Calculated properties

## CaV0.25Mn0.75O3 in Pnma, configurationally random alloy
r2SCAN+U results
site-averaged size of the atomic-sphere spin moment on manganese: 2.66 μB
site-averaged size of the atomic-sphere spin moment on vanadium: 0.25 μB

## Ni3Ge0.5Fe0.5 in Pm-3m, configurationally random alloy
r2SCAN results
site-averaged size of the atomic-sphere spin moment on nickel: 0.57 μB
site-averaged size of the atomic-sphere spin moment on iron: 3.23 μB

## Ca0.75Sr0.25V4O9 in P4/n, random alloy
r2SCAN+U results
site-averaged size of the atomic-sphere spin moment on vanadium: 0.70 μB

## Cr3.75Ta1.25Si3 in I4/mcm, configurationally random alloy
r2SCAN results
site-averaged size of the atomic-sphere spin moment on chromium: 1.87 μB
site-averaged size of the atomic-sphere spin moment on tantalum: 0.10 μB